compound & space group & theory & excess of the least direct gap over the band gap by HSE06 with spin-orbit coupling [eV] & narrowing of HSE06's band gap by spin-orbit coupling [eV] \\
\hline
NaBiS$_{2}$ & No. 15 & HSE06 with spin-orbit coupling & 0.12 & 0.78 \\